BiGeScTe4, two-dimensional (2D) nanosheet, biaxially strained in plane by +1% by r2SCAN → hole effective mass (harmonic mean over directions) 0.505 m0, ΔE vs. the undeformed cell 1.371 meV per atom, average in-plane stress (tensile positive) 1.091 N/m
LiH3O2 in C2/m, +1.5% biaxial strain in the (001) plane, other dimensions held by LDA (remark: doubtful) → hole effective mass (harmonic mean over directions) 2.901 m0
CdF4Pb in P4/mmm, at 5 gigapascals by mBEEF → hole effective mass (harmonic mean over directions) 2.354 m0
BBe2HO3 in R-3c, (0001)-plane biaxial strain: -3% by mTASK (remark: doubtful) → hole effective mass (harmonic mean over directions) 1.719 m0
NiN4H6O4 in C2/m, at 6 GPa by rev-vdW-DF2 (remark: doubtful) → hole effective mass (harmonic mean over directions) 7.219 m0
K2NiF4-type Ca2GeO4 in I4/mmm, +1.5% biaxial strain in the (001) plane, other dimensions held by LDA → hole effective mass (harmonic mean over directions) 1.207 m0, ΔE vs. the undeformed cell 5.177 meV per atom, average in-plane stress (tensile positive) 5.041 GPa
Cl2FSn in I4/mmm, at 4 gigapascals by MVS (remark: doubtful) → hole effective mass (harmonic mean over directions) 0.483 m0
Ga4P3F3 in Cm by r2SCAN (remark: doubtful: the cells may differ in a second way, such as a distortion that only some of them made, so their differences needn't come from the stated change) → hole effective mass (harmonic mean over directions) 0.322 m0
B2GaLuO6 in R-3 by PBEsol → hole effective mass (harmonic mean over directions) 1.780 m0
Ba4BiI5 in Immm by WC (remark: doubtful: the differences between the cells may be largely numerical noise or rounding) → hole effective mass (harmonic mean over directions) 0.546 m0
GeC (germanium carbide) in R3m by PBEsol → hole effective mass (harmonic mean over directions) 0.453 m0
HgMg3Se3Te in P3m1 by LDA (remark: doubtful: the gap is so narrow that the bands may be inverted) → hole effective mass (harmonic mean over directions) 0.152 m0
AgSSeY in P21, at 2 gigapascals by mTASK → hole effective mass (harmonic mean over directions) 0.568 m0
Cl6CsI in R-3 by TASK → hole effective mass (harmonic mean over directions) 2.363 m0, median ħω of optical transitions 5.624 eV
AsFSr2 in R-3m by PBEsol → hole effective mass (harmonic mean over directions) 0.536 m0
Cl3OP in Pmn21 by r2SCAN+D3(BJ) (remark: doubtful) → hole effective mass (harmonic mean over directions) 2.530 m0